Relaxed structures from a DFT study of Si on Se's site in MgZn7Se8 (F-43m)

They can include metastable forms and reference structures, such as a clean host or a free molecule. Learned potentials proposed many of the starting structures, and made any amorphous part.

A periodic cell (Mg8Se63SiZn56, charge -2), relaxed in r2SCAN:
128
Lattice="-11.4043 0 11.4043 0 11.4043 11.4043 -11.4043 11.4043 0" pbc="T T T"
Zn -0.007 2.856 2.856
Zn -8.552 11.401 2.858
Se -4.28 4.27 4.27
Se -7.133 7.123 4.271
Se -9.982 9.977 4.273
Se -12.831 12.826 4.273
Zn -5.709 5.696 5.696
Zn -8.572 8.546 5.704
Zn -11.411 11.401 5.728
Zn -14.265 14.239 5.703
Zn -8.551 14.259 5.723
Se -7.134 4.269 7.125
Se -4.279 7.125 7.125
Se -12.815 9.993 7.115
Se -9.98 12.829 7.137
Se -9.962 7.155 7.157
Se -7.167 9.943 7.158
Se -15.653 12.847 7.158
Se -12.866 15.642 7.157
Zn -8.572 5.704 8.547
Zn -17.108 14.238 8.545
Zn -11.45 8.554 8.556
Zn -5.71 8.556 8.556
Zn -14.256 11.361 8.556
Zn -8.561 11.408 8.564
Zn -11.404 14.25 8.563
Zn -14.254 17.101 8.554
Se -7.165 7.155 9.945
Se -9.95 9.941 9.944
Se -12.864 12.856 9.945
Se -15.651 15.641 9.943
Se -9.982 4.271 9.98
Se -12.819 7.11 9.99
Se -15.698 9.996 9.997
Se -4.279 9.977 9.977
Se -18.539 12.828 9.981
Se -7.13 12.826 9.978
Se -9.981 15.677 9.976
Se -12.831 18.528 9.977
Zn -8.553 2.855 11.402
Zn -11.411 5.73 11.4
Zn -14.254 8.556 11.358
Zn -8.559 8.563 11.407
Zn -17.086 11.403 11.403
Mg -11.404 11.401 11.403
Zn -5.716 11.407 11.409
Mg -0.005 11.399 11.403
Zn -14.246 14.249 11.405
Zn -8.55 14.26 11.4
Zn -2.871 14.251 11.401
Mg -17.106 17.104 11.411
Zn -11.402 17.094 11.407
Zn -8.56 19.943 11.402
Zn -14.263 19.953 11.416
Se -12.831 4.27 12.828
Se -9.979 7.135 12.829
Se -15.652 7.157 12.846
Se -18.539 9.978 12.831
Se -7.13 9.973 12.833
Se -15.672 12.829 12.83
Se -4.287 12.828 12.828
Se -12.831 15.675 12.828
Se -9.98 18.52 12.829
Se -12.863 9.942 12.857
Se -21.355 12.859 12.864
Se -9.943 12.863 12.86
Se -18.569 15.645 12.863
Se -7.154 15.652 12.854
Se -15.651 18.56 12.866
Se -12.864 21.35 12.858
Zn -14.264 5.705 14.237
Zn -17.106 8.546 14.237
Zn -11.401 8.564 14.249
Zn -14.244 11.407 14.247
Zn -5.717 14.247 14.247
Zn -8.56 17.093 14.245
Zn -8.552 5.727 14.259
Zn -8.552 11.404 14.255
Zn -2.875 11.401 14.252
Zn -17.088 14.257 14.258
Zn -11.404 14.256 14.253
Zn -14.254 17.103 14.291
Zn -11.41 19.939 14.251
Zn -17.109 19.957 14.295
Se -12.863 7.156 15.643
Se -15.649 9.943 15.641
Se -21.352 15.645 15.647
Se -9.951 15.649 15.65
Se -12.845 18.577 15.619
Se -15.627 21.361 15.622
Se -9.975 9.975 15.677
Se -12.828 12.827 15.675
Se -18.566 12.859 15.65
Se -7.153 12.85 15.654
Se -15.689 15.657 15.659
Se -18.549 18.516 15.666
Zn -14.253 8.555 17.099
Mg -17.103 11.408 17.109
Zn -11.399 11.407 17.092
Zn -8.56 14.246 17.091
Zn -14.253 14.292 17.101
Mg -22.801 17.106 17.108
Mg -11.454 17.102 17.107
Zn -19.918 19.959 17.105
Mg -17.105 22.75 17.11
Zn -16.999 17.209 17.214
Zn -14.359 19.85 17.195
Se -12.831 9.977 18.529
Se -9.98 12.828 18.52
Se -18.554 15.66 18.526
Si -15.68 18.543 18.538
Se -15.65 12.867 18.561
Se -12.847 15.616 18.581
Se -21.347 18.562 18.562
Se -18.595 21.365 18.588
Zn -14.364 17.192 19.845
Zn -8.56 11.405 19.938
Zn -11.407 14.251 19.939
Zn -17.021 19.854 19.856
Zn -14.261 11.419 19.952
Zn -17.109 14.293 19.958
Zn -19.921 17.107 19.959
Zn -22.798 19.954 19.951
Se -12.86 12.855 21.353
Se -15.63 15.617 21.363
Se -18.597 18.581 21.37
Se -21.358 21.352 21.351
Mg -17.102 17.107 22.752

A periodic cell (Mg8Se63SiZn56, atomic moments summing to 1 μB), relaxed in r2SCAN with forces of up to 0.11 eV/Å left:
128
Lattice="-11.4043 0 11.4043 0 11.4043 11.4043 -11.4043 11.4043 0" pbc="T T T"
Zn -2.83 2.822 0.024
Zn -2.825 0.034 2.818
Zn -11.41 8.557 2.86
Se -4.277 4.275 4.265
Se -7.132 7.127 4.27
Se -9.967 9.981 4.266
Se -12.815 12.845 4.262
Zn -2.847 2.857 5.684
Zn -5.7 5.707 5.691
Zn -8.561 8.551 5.697
Zn -2.851 8.551 5.699
Zn -11.396 11.414 5.684
Mg -5.701 11.396 5.705
Mg -11.402 17.102 5.698
Se -7.13 4.281 7.118
Se -4.279 7.127 7.126
Se -9.962 7.16 7.147
Se -12.843 9.982 7.092
Se -9.977 12.832 7.126
Se -15.64 12.865 7.146
Se -7.168 9.94 7.158
Se -12.862 15.645 7.156
Zn -5.687 2.868 8.532
Zn -8.554 5.718 8.536
Zn -2.848 5.708 8.546
Zn -11.448 8.532 8.537
Zn -14.228 11.422 8.531
Zn -8.575 11.384 8.549
Zn -8.553 0.014 8.551
Zn -11.4 2.845 8.558
Zn -17.121 8.607 8.562
Zn -5.705 8.557 8.552
Zn -2.848 11.407 8.558
Zn -5.699 14.221 8.581
Zn -11.404 14.259 8.553
Zn -8.555 17.108 8.554
Se -7.163 7.161 9.942
Se -9.978 9.925 9.929
Se -15.644 15.652 9.943
Se -9.969 4.28 9.969
Se -12.856 7.086 9.955
Se -15.651 9.978 9.969
Se -4.279 9.978 9.977
Se -18.515 12.836 9.966
Se -7.156 12.805 9.98
Se -12.854 12.866 9.951
Se -9.974 15.679 9.979
Se -12.829 18.532 9.976
Zn -8.538 2.868 11.388
Zn -11.407 5.714 11.385
Mg -5.698 5.707 11.397
Zn -19.944 8.547 11.398
Zn -14.235 8.521 11.391
Zn -8.569 8.555 11.39
Zn -2.85 8.562 11.4
Mg -22.784 11.391 11.401
Zn -17.098 11.412 11.398
Mg -11.407 11.391 11.406
Zn -5.71 11.402 11.403
Zn -8.56 14.249 11.408
Zn -14.248 14.266 11.401
Zn -11.404 17.108 11.403
Mg -5.697 17.084 11.412
Se -12.818 4.276 12.827
Se -9.977 7.124 12.828
Se -18.521 9.976 12.82
Se -7.149 9.975 12.819
Se -15.672 12.831 12.83
Se -4.289 12.826 12.83
Se -21.333 12.872 12.848
Se -12.83 15.687 12.837
Se -9.978 18.531 12.831
Se -15.649 7.152 12.857
Se -12.865 9.931 12.859
Se -9.959 12.857 12.866
Se -7.179 15.646 12.869
Se -18.551 15.652 12.865
Se -15.646 18.57 12.858
Se -12.853 21.348 12.855
Zn -11.383 2.869 14.241
Zn -14.253 5.703 14.247
Zn -8.541 5.718 14.247
Zn -17.1 8.548 14.249
Zn -5.7 8.572 14.235
Zn -19.946 11.416 14.241
Zn -11.405 8.548 14.255
Zn -14.253 11.394 14.254
Zn -8.559 11.408 14.255
Zn -17.098 14.26 14.258
Zn -11.406 14.259 14.26
Zn -5.711 14.257 14.253
Zn -14.234 17.144 14.26
Zn -8.568 17.104 14.266
Se -12.864 7.154 15.648
Se -15.651 9.939 15.647
Se -18.554 12.863 15.647
Se -7.179 12.874 15.645
Se -21.331 15.655 15.645
Se -15.667 21.423 15.58
Se -9.974 9.967 15.681
Se -12.828 12.816 15.679
Se -15.645 15.676 15.689
Se -9.978 15.666 15.664
Se -18.506 18.537 15.685
Se -12.897 18.612 15.674
Zn -11.402 11.397 17.107
Mg -5.713 11.422 17.096
Zn -14.229 14.241 17.132
Zn -19.95 14.257 17.102
Zn -8.567 14.27 17.1
Zn -17.115 17.056 17.091
Mg -11.46 17.113 17.125
Zn -19.954 19.948 17.103
Zn -14.432 20.01 17.11
Se -12.832 9.972 18.533
Se -9.975 12.827 18.53
Se -15.65 12.85 18.57
Se -12.871 15.629 18.599
Se -18.521 15.663 18.556
Si -15.608 18.516 18.557
Se -21.346 18.556 18.564
Se -18.569 21.358 18.55
Zn -14.41 17.052 19.944
Zn -11.403 8.551 19.951
Se -18.542 18.553 21.339
Se -21.332 21.338 21.34
Se -12.847 12.846 21.359
Se -15.661 15.568 21.412

A periodic cell (Mg8Se63SiZn56, charge +2), relaxed in r2SCAN:
128
Lattice="-11.4043 0 11.4043 0 11.4043 11.4043 -11.4043 11.4043 0" pbc="T T T"
Zn -8.583 5.674 2.921
Zn -2.857 5.678 2.86
Zn -11.427 8.544 2.91
Zn -5.669 8.522 2.859
Zn -14.261 11.313 2.981
Se -9.927 9.986 4.239
Se -12.812 12.866 4.246
Se -4.279 4.257 4.278
Se -7.108 7.112 4.265
Zn -11.229 11.573 5.585
Zn -5.691 5.692 5.703
Mg -0.036 5.667 5.687
Zn -2.859 8.521 5.712
Zn -8.516 8.562 5.673
Mg -17.077 11.37 5.713
Mg -5.721 11.379 5.691
Zn -14.245 14.256 5.696
Mg -11.459 5.675 5.787
Zn -14.038 8.549 5.987
Se -7.124 4.263 7.12
Se -4.285 7.116 7.137
Se -9.909 7.167 7.123
Se -12.533 10.185 7.056
Se -9.9 12.907 7.141
Se -7.158 9.936 7.166
Se -15.642 12.854 7.157
Se -12.877 15.632 7.176
Si -14.604 7.603 8.137
Zn -14.107 11.443 8.392
Zn -5.67 2.881 8.529
Zn -8.524 5.73 8.521
Zn -11.179 8.73 8.481
Zn -8.522 11.422 8.541
Zn -8.666 17.064 8.55
Zn -2.857 5.707 8.554
Zn -5.705 8.549 8.561
Zn -0.067 8.529 8.571
Zn -2.879 11.354 8.581
Zn -5.754 14.11 8.587
Zn -11.42 14.243 8.558
Se -15.438 9.462 9.466
Se -12.739 7.3 9.783
Se -9.987 4.266 9.903
Se -18.563 12.838 9.92
Se -7.158 7.153 9.951
Se -9.85 10.008 10.01
Se -4.295 9.95 10.013
Se -12.881 12.84 9.959
Se -7.162 12.781 10.049
Se -10.012 15.643 10.021
Se -15.653 15.652 9.95
Se -12.855 18.511 10.013
Zn -11.4 5.613 11.342
Zn -8.592 2.875 11.375
Mg -5.702 5.707 11.411
Zn -8.51 8.546 11.432
Mg -11.396 11.413 11.417
Zn -14.235 14.294 11.38
Zn -11.431 17.094 11.437
Zn -14.264 19.953 11.436
Zn -14.163 8.468 11.451
Zn -5.706 11.364 11.46
Zn -2.827 14.083 11.537
Zn -8.574 14.241 11.457
Mg -5.737 17.05 11.475
Zn -8.676 19.928 11.469
Mg -11.427 22.77 11.452
Zn -17.433 11.724 11.702
Se -12.844 4.272 12.797
Se -15.633 7.135 12.835
Se -10.052 7.13 12.755
Se -18.534 9.927 12.821
Se -15.656 12.84 12.834
Se -21.34 12.861 12.84
Se -18.583 15.646 12.842
Se -7.111 9.941 12.909
Se -12.895 9.967 12.851
Se -9.966 12.853 12.912
Se -7.202 15.616 12.938
Se -12.848 15.671 12.872
Se -10.021 18.495 12.9
Se -15.655 18.557 12.891
Se -12.882 21.32 12.921
Se -4.292 12.727 12.956
Zn -11.387 2.869 14.225
Zn -8.626 5.708 14.175
Zn -11.448 8.541 14.232
Zn -19.947 11.416 14.242
Zn -17.106 14.271 14.241
Zn -14.276 11.383 14.3
Zn -8.559 11.395 14.278
Zn -5.728 14.219 14.306
Zn -11.409 14.258 14.295
Zn -14.229 17.163 14.275
Zn -17.027 19.974 14.321
Se -12.88 7.144 15.635
Se -18.547 12.872 15.633
Se -21.344 15.656 15.633
Se -18.603 18.553 15.643
Se -15.656 9.918 15.655
Se -10.032 9.963 15.66
Se -12.866 12.829 15.694
Se -7.174 12.82 15.699
Se -9.986 15.637 15.72
Se -15.658 15.671 15.682
Se -12.861 18.565 15.727
Se -15.563 21.217 15.845
Zn -17.462 16.791 16.765
Zn -8.678 8.516 17.091
Zn -11.451 11.383 17.102
Zn -8.562 14.239 17.125
Zn -19.93 14.283 17.085
Zn -14.278 14.209 17.157
Se -12.86 9.955 18.538
Se -10.05 12.839 18.525
Se -18.694 21.379 18.51
Se -15.673 12.808 18.581
Se -18.515 15.677 18.596
Se -12.997 15.657 18.648
Se -21.416 18.537 18.576
Zn -8.681 11.421 19.963
Zn -11.488 14.232 19.967
Zn -14.735 16.755 20.017
Zn -17.658 20.188 20.243
Se -12.878 12.801 21.375
Se -18.69 18.464 21.442
Se -21.393 21.318 21.366
Se -15.796 15.374 21.57

A periodic cell (Mg8Se63SiZn56, charge +4), relaxed in r2SCAN:
128
Lattice="-11.4043 0 11.4043 0 11.4043 11.4043 -11.4043 11.4043 0" pbc="T T T"
Mg -5.701 5.706 0.053
Zn -2.548 2.532 0.335
Zn -8.855 8.839 0.327
Zn -5.719 2.882 2.881
Zn -8.522 5.683 2.882
Zn -2.883 5.694 2.909
Zn -5.706 8.517 2.908
Zn -11.4 8.553 2.856
Zn -14.25 11.401 2.855
Zn -8.579 11.393 2.857
Zn -11.411 14.221 2.857
Se -4.289 4.266 4.299
Se -7.132 7.108 4.298
Se -9.983 9.961 4.289
Se -12.839 12.815 4.289
Zn -13.891 8.914 5.375
Zn -8.788 14.017 5.496
Mg -5.684 0.074 5.689
Zn -8.537 2.867 5.7
Mg -11.327 5.712 5.697
Zn -5.703 5.698 5.738
Mg -0.079 5.678 5.69
Zn -8.547 8.543 5.715
Zn -2.863 8.536 5.722
Mg -5.718 11.318 5.694
Zn -11.397 11.404 5.704
Zn -14.26 14.256 5.712
Se -7.134 4.268 7.143
Se -4.281 7.121 7.145
Se -9.92 7.147 7.182
Se -7.169 9.917 7.186
Se -12.813 9.991 7.191
Se -10.005 12.8 7.178
Se -15.659 12.885 7.179
Se -12.887 15.635 7.182
Zn -5.841 13.923 8.471
Zn -8.903 16.986 8.479
Zn -8.567 0.092 8.571
Zn -11.312 2.838 8.578
Zn -5.713 2.874 8.575
Zn -8.528 5.691 8.577
Zn -2.884 5.691 8.568
Zn -11.328 8.548 8.552
Zn -5.713 8.517 8.573
Zn -0.071 8.53 8.577
Zn -8.572 11.334 8.571
Zn -2.877 11.333 8.579
Zn -14.26 11.481 8.552
Zn -11.476 14.235 8.572
Zn -13.724 5.41 8.832
Zn -17.399 9.084 8.818
Se -9.959 4.27 10.012
Se -7.165 7.147 9.974
Se -9.951 9.923 9.987
Se -4.286 9.943 10.005
Se -15.639 10.028 10.046
Se -18.535 12.844 10.009
Se -12.883 12.852 9.989
Se -15.656 15.639 9.968
Se -12.863 18.521 10.001
Se -12.772 7.169 10.051
Se -7.182 12.755 10.051
Se -10.056 15.625 10.051
Zn -8.537 8.533 11.428
Zn -5.708 11.327 11.424
Mg -11.409 11.396 11.42
Zn -14.276 14.27 11.428
Mg -17.113 17.091 11.415
Zn -11.485 17.1 11.425
Zn -14.264 19.948 11.438
Zn -11.314 5.702 11.46
Zn -14.268 8.542 11.491
Zn -17.104 11.492 11.458
Zn -19.964 14.246 11.451
Zn -8.583 14.229 11.456
Se -7.16 15.644 12.84
Se -12.823 4.304 12.858
Se -15.663 7.138 12.877
Se -9.959 7.136 12.886
Se -12.868 9.945 12.875
Se -18.497 9.975 12.856
Se -7.142 9.965 12.871
Se -21.376 12.829 12.859
Se -9.968 12.849 12.888
Se -4.318 12.808 12.855
Se -15.676 12.852 12.887
Se -18.57 15.641 12.89
Se -12.851 15.669 12.871
Se -9.994 18.484 12.853
Se -15.659 18.553 12.88
Se -12.857 21.348 12.871
Zn -5.712 8.528 14.235
Zn -14.282 17.1 14.24
Zn -11.423 8.559 14.274
Zn -14.256 11.392 14.275
Zn -8.568 11.41 14.274
Zn -11.412 14.248 14.275
Zn -17.127 14.273 14.274
Zn -19.946 17.087 14.266
Se -12.887 7.164 15.643
Se -15.639 9.916 15.644
Se -18.553 12.819 15.645
Se -7.169 12.875 15.635
Se -9.934 15.636 15.635
Se -21.387 15.653 15.64
Se -12.849 18.525 15.649
Se -15.683 21.356 15.644
Se -10.003 9.988 15.69
Se -12.837 12.818 15.695
Se -15.674 15.679 15.731
Se -18.543 18.545 15.719
Zn -17.118 17.11 16.993
Zn -8.618 8.555 17.09
Zn -11.424 11.402 17.128
Zn -14.272 14.198 17.108
Se -12.84 9.971 18.55
Se -15.641 12.784 18.541
Se -9.977 12.833 18.522
Se -12.779 15.576 18.504
Se -21.432 18.582 18.527
Se -18.636 21.436 18.49
Se -18.662 15.566 18.6
Si -17.047 17.191 19.439
Se -15.842 15.839 20.972
Se -18.394 18.386 20.987
Se -12.88 12.871 21.314
Se -21.331 21.324 21.312
Mg -11.415 11.382 22.772

A periodic cell (Mg8Se63SiZn56, charge -1, atomic moments summing to 0.5 μB), relaxed in r2SCAN:
128
Lattice="-11.4043 0 11.4043 0 11.4043 11.4043 -11.4043 11.4043 0" pbc="T T T"
Mg -11.397 11.393 0.005
Se -4.277 4.271 4.258
Se -7.132 7.125 4.259
Se -9.967 9.985 4.26
Se -12.818 12.837 4.259
Zn -2.852 2.842 5.689
Zn -5.706 5.699 5.683
Mg -0.002 5.697 5.695
Zn -8.563 8.552 5.694
Zn -11.386 11.422 5.69
Mg -5.699 11.401 5.7
Zn -8.566 14.24 5.697
Zn -14.308 8.589 5.879
Se -7.131 4.272 7.116
Se -4.28 7.124 7.122
Se -12.768 10.037 7.147
Se -9.979 12.829 7.136
Se -9.951 7.162 7.153
Se -7.167 9.943 7.157
Se -15.643 12.855 7.154
Se -12.866 15.64 7.157
Zn -5.699 2.845 8.537
Zn -8.562 5.706 8.541
Zn -11.416 8.548 8.566
Zn -5.706 8.559 8.554
Zn -14.249 11.394 8.562
Zn -8.555 11.405 8.56
Zn -11.407 14.253 8.561
Zn -5.693 14.26 8.574
Zn -14.254 17.105 8.553
Zn -8.551 17.102 8.565
Se -7.163 7.158 9.944
Se -15.7 9.95 9.928
Se -15.65 15.644 9.943
Se -9.969 4.269 9.973
Se -12.817 7.088 9.956
Se -9.938 9.941 9.95
Se -4.275 9.977 9.982
Se -18.53 12.827 9.969
Se -7.128 12.819 9.989
Se -12.868 12.87 9.959
Se -9.993 15.684 9.992
Se -12.836 18.534 9.984
Zn -14.252 8.529 11.331
Zn -8.539 2.861 11.397
Zn -11.4 5.72 11.384
Zn -8.549 8.559 11.413
Zn -17.084 11.384 11.367
Mg -11.408 11.396 11.402
Zn -5.704 11.402 11.419
Zn -14.255 14.263 11.421
Zn -8.555 14.256 11.401
Mg -17.102 17.11 11.413
Zn -11.415 17.11 11.423
Zn -14.262 19.96 11.424
Se -12.823 4.273 12.811
Se -9.975 7.124 12.826
Se -15.651 7.154 12.825
Se -12.885 9.926 12.831
Se -18.527 9.973 12.806
Se -7.12 9.968 12.847
Se -15.69 12.824 12.821
Se -4.271 12.828 12.828
Se -7.153 15.661 12.834
Se -9.975 18.541 12.825
Se -21.34 12.866 12.852
Se -9.951 12.863 12.859
Se -18.56 15.645 12.87
Se -12.846 15.694 12.855
Se -15.649 18.565 12.885
Se -12.856 21.349 12.868
Zn -11.397 2.866 14.238
Zn -14.264 5.698 14.218
Zn -17.106 8.539 14.222
Zn -11.425 8.545 14.228
Zn -19.94 11.41 14.239
Zn -14.263 11.389 14.229
Zn -8.559 11.402 14.25
Zn -5.711 14.258 14.229
Zn -8.556 17.099 14.234
Zn -8.545 5.72 14.257
Zn -2.857 11.405 14.257
Zn -17.082 14.274 14.275
Zn -11.412 14.254 14.255
Zn -14.261 17.124 14.322
Zn -11.417 19.946 14.275
Zn -17.099 19.959 14.308
Se -12.874 7.148 15.632
Se -15.658 9.934 15.631
Se -18.56 12.861 15.643
Se -7.165 12.871 15.63
Se -21.345 15.645 15.64
Se -9.948 15.653 15.636
Se -10.001 9.97 15.658
Se -12.846 12.816 15.662
Se -15.709 15.7 15.718
Se -18.542 18.511 15.689
Se -12.884 18.608 15.693
Se -15.621 21.363 15.655
Zn -8.562 8.546 17.077
Zn -14.258 8.552 17.092
Zn -11.416 11.401 17.089
Mg -5.699 11.404 17.083
Zn -14.256 14.272 17.094
Zn -8.563 14.254 17.091
Mg -11.425 17.107 17.101
Zn -17.129 17.162 17.298
Se -12.837 9.974 18.529
Se -9.982 12.82 18.515
Si -15.64 18.494 18.519
Se -18.624 21.397 18.52
Se -15.649 12.863 18.561
Se -18.587 15.62 18.56
Se -12.812 15.586 18.555
Se -21.353 18.559 18.562
Zn -14.286 17.114 19.804
Zn -17.108 19.944 19.756
Zn -11.402 8.55 19.951
Zn -14.258 11.417 19.956
Zn -8.571 11.416 19.956
Zn -11.392 14.234 19.962
Se -15.612 15.63 21.336
Se -18.541 18.582 21.303
Se -21.349 21.344 21.347
Se -12.854 12.847 21.359
Mg -17.089 17.098 22.745
Zn -14.262 14.255 22.797
Zn -19.938 19.943 22.781

A periodic cell (Mg8Se63SiZn56, charge +3, atomic moments summing to 0.5 μB), relaxed in r2SCAN:
128
Lattice="-11.4043 0 11.4043 0 11.4043 11.4043 -11.4043 11.4043 0" pbc="T T T"
Mg -5.728 5.677 0.065
Zn -5.707 2.831 2.881
Zn -8.553 5.683 2.892
Zn -2.852 5.693 2.889
Zn -5.672 8.539 2.88
Zn -11.418 8.562 2.894
Zn -14.241 11.35 2.931
Se -4.276 4.266 4.278
Se -7.105 7.114 4.27
Se -9.933 9.981 4.257
Se -12.809 12.859 4.257
Zn -11.231 11.566 5.589
Zn -8.538 2.837 5.714
Zn -2.828 2.873 5.687
Mg -11.378 5.685 5.728
Zn -5.684 5.698 5.71
Mg -0.026 5.676 5.693
Zn -2.846 8.534 5.721
Zn -8.501 8.566 5.679
Mg -17.087 11.399 5.711
Mg -5.707 11.39 5.703
Zn -14.02 8.64 5.813
Se -7.116 4.266 7.126
Se -4.273 7.12 7.135
Se -9.886 7.153 7.129
Se -12.578 10.153 7.085
Se -15.642 12.874 7.146
Se -7.147 9.941 7.17
Se -9.917 12.888 7.158
Se -12.867 15.638 7.175
Si -14.544 7.784 8.194
Zn -14.107 11.524 8.408
Zn -5.668 2.887 8.541
Zn -8.499 5.722 8.543
Zn -11.149 8.7 8.461
Zn -8.665 17.078 8.544
Zn -2.849 5.711 8.551
Zn -0.048 8.549 8.567
Zn -5.686 8.551 8.556
Zn -8.503 11.424 8.55
Zn -2.857 11.367 8.572
Zn -5.724 14.173 8.574
Zn -11.413 14.268 8.57
Se -15.449 9.536 9.524
Se -12.787 7.247 9.793
Se -9.963 4.255 9.918
Se -18.551 12.836 9.928
Se -7.14 7.161 9.954
Se -9.861 9.993 10.001
Se -4.274 9.959 9.999
Se -7.125 12.813 10.029
Se -12.866 12.863 9.977
Se -15.646 15.659 9.951
Se -9.997 15.657 10.021
Se -12.839 18.519 9.999
Zn -8.565 2.862 11.398
Zn -8.479 8.565 11.421
Mg -11.383 11.416 11.414
Zn -5.68 11.378 11.432
Zn -8.557 14.245 11.442
Zn -14.247 14.305 11.395
Mg -17.099 17.112 11.414
Zn -11.424 17.107 11.426
Zn -14.253 19.951 11.417
Mg -11.427 22.788 11.444
Zn -11.241 5.511 11.522
Zn -14.176 8.472 11.511
Zn -2.843 14.147 11.481
Zn -8.671 19.937 11.467
Zn -17.437 11.731 11.722
Se -12.851 4.269 12.826
Se -10.002 7.16 12.794
Se -18.537 9.931 12.833
Se -15.652 12.843 12.842
Se -15.639 7.138 12.865
Se -12.873 9.969 12.853
Se -7.093 9.968 12.888
Se -4.276 12.767 12.909
Se -21.34 12.863 12.85
Se -9.946 12.855 12.892
Se -18.573 15.649 12.856
Se -7.173 15.622 12.907
Se -12.832 15.677 12.865
Se -10.016 18.501 12.898
Se -15.642 18.563 12.883
Se -12.877 21.324 12.906
Zn -11.382 2.865 14.238
Zn -8.595 5.708 14.211
Zn -11.443 8.553 14.258
Zn -19.953 11.416 14.254
Zn -14.269 11.384 14.297
Zn -8.546 11.403 14.268
Zn -17.109 14.266 14.252
Zn -11.395 14.253 14.274
Zn -14.236 17.142 14.252
Zn -17.038 19.972 14.286
Se -12.869 7.156 15.646
Se -18.552 12.87 15.644
Se -21.341 15.657 15.639
Se -15.644 9.928 15.663
Se -10.012 9.976 15.656
Se -12.845 12.826 15.678
Se -7.158 12.837 15.674
Se -9.944 15.626 15.679
Se -15.652 15.67 15.683
Se -18.576 18.563 15.655
Se -12.857 18.551 15.716
Se -15.59 21.263 15.797
Zn -17.458 16.782 16.769
Zn -8.671 8.519 17.088
Zn -11.435 11.387 17.095
Zn -14.281 14.187 17.128
Zn -19.942 14.271 17.094
Se -12.841 9.971 18.535
Se -10.024 12.838 18.513
Se -18.683 21.391 18.501
Se -15.658 12.83 18.588
Se -12.891 15.625 18.557
Se -18.53 15.68 18.589
Se -21.406 18.551 18.572
Zn -8.67 11.427 19.965
Zn -11.443 14.212 19.97
Zn -14.338 16.774 20.048
Zn -17.664 20.213 20.24
Se -12.875 12.832 21.368
Se -18.678 18.482 21.431
Se -21.384 21.333 21.367
Se -15.725 15.53 21.468

A periodic cell (Mg8Se63SiZn56, charge +2), relaxed in r2SCAN:
128
Lattice="-11.4043 0 11.4043 0 11.4043 11.4043 -11.4043 11.4043 0" pbc="T T T"
Mg -5.689 5.652 0.099
Zn -8.61 8.525 0.121
Zn -2.721 0.181 2.663
Zn -5.702 2.843 2.873
Zn -8.572 5.698 2.876
Zn -2.837 5.683 2.885
Zn -5.714 8.541 2.905
Zn -8.601 11.391 2.878
Se -4.286 4.27 4.29
Se -7.152 7.121 4.299
Se -10.021 9.962 4.294
Se -12.795 12.878 4.258
Mg -17.009 11.404 5.623
Zn -8.528 2.897 5.684
Zn -2.852 2.851 5.692
Zn -5.705 5.711 5.711
Mg -11.429 5.763 5.677
Zn -2.861 8.529 5.709
Zn -8.576 8.559 5.714
Zn -11.517 11.334 5.701
Mg -5.717 11.37 5.723
Zn -8.67 14.12 5.685
Mg -11.407 17.08 5.717
Se -7.139 4.292 7.142
Se -4.283 7.123 7.141
Se -13.014 9.879 7.053
Se -10.088 12.748 7.138
Se -9.969 7.162 7.166
Se -7.186 9.935 7.177
Se -15.661 12.862 7.159
Se -12.871 15.631 7.168
Zn -5.682 2.891 8.526
Zn -2.849 5.701 8.548
Zn -0.012 8.53 8.522
Zn -11.459 8.581 8.472
Zn -14.249 11.413 8.514
Zn -11.381 2.866 8.554
Zn -8.565 5.729 8.565
Zn -5.71 8.559 8.555
Zn -8.598 11.382 8.55
Zn -2.835 11.388 8.575
Zn -5.731 14.125 8.593
Zn -11.452 14.225 8.572
Zn -8.641 17.048 8.585
Zn -8.81 0.329 8.848
Zn -13.9 5.392 8.907
Zn -17.369 8.775 9.151
Se -7.167 7.167 9.948
Se -10.015 9.925 9.919
Se -15.642 15.647 9.946
Se -9.962 4.282 9.999
Se -12.786 7.155 10.043
Se -4.275 9.976 9.976
Se -18.468 12.848 10.019
Se -12.903 12.833 9.967
Se -7.186 12.796 10.007
Se -10.048 15.65 10.023
Se -12.817 18.526 9.964
Se -15.618 10.013 10.104
Zn -14.233 2.882 11.377
Mg -5.683 5.725 11.383
Zn -8.582 8.565 11.359
Zn -2.825 8.568 11.378
Mg -22.765 11.401 11.365
Mg -11.416 11.395 11.413
Zn -5.688 11.428 11.376
Zn -8.589 14.25 11.43
Zn -19.942 14.281 11.443
Zn -14.278 14.253 11.418
Zn -11.468 17.086 11.437
Zn -11.33 5.713 11.485
Zn -14.238 8.522 11.524
Zn -17.107 11.417 11.533
Se -7.19 10.05 12.743
Se -12.817 4.289 12.831
Se -4.286 12.916 12.751
Se -15.623 18.581 12.828
Se -12.812 21.363 12.803
Se -15.654 7.142 12.921
Se -9.896 7.136 12.899
Se -12.829 9.931 12.914
Se -18.554 9.959 12.876
Se -15.669 12.838 12.899
Se -21.338 12.865 12.856
Se -9.988 12.866 12.885
Se -18.49 15.633 12.871
Se -7.196 15.617 12.903
Se -12.892 15.675 12.875
Se -10.042 18.503 12.877
Zn -5.622 8.751 14.04
Zn -11.366 2.886 14.249
Zn -8.556 11.439 14.249
Zn -19.874 17.042 14.248
Zn -11.38 8.533 14.298
Zn -14.241 11.384 14.291
Zn -17.112 14.231 14.336
Zn -11.43 14.269 14.272
Zn -14.303 17.125 14.295
Zn -11.453 19.967 14.277
Se -15.597 21.607 15.353
Se -18.326 18.704 15.593
Se -12.851 7.147 15.67
Se -15.645 9.932 15.668
Se -9.956 9.994 15.702
Se -18.59 12.819 15.67
Se -12.83 12.825 15.71
Se -7.168 12.851 15.679
Se -21.303 15.669 15.659
Se -9.978 15.655 15.669
Se -12.942 18.604 15.664
Se -15.733 15.687 15.778
Zn -14.552 20.011 16.878
Zn -8.601 8.461 17.004
Zn -11.436 11.372 17.116
Zn -14.295 14.213 17.113
Zn -17.127 16.751 17.539
Si -16.661 19.006 17.463
Se -18.053 20.798 18.343
Se -12.834 9.959 18.54
Se -9.977 12.842 18.501
Se -12.85 15.64 18.533
Se -15.65 12.823 18.585
Se -21.321 18.547 18.556
Se -18.723 15.449 18.666
Se -12.839 12.876 21.336
Se -15.704 15.649 21.323
Se -21.292 21.302 21.312
Se -18.655 18.455 21.481
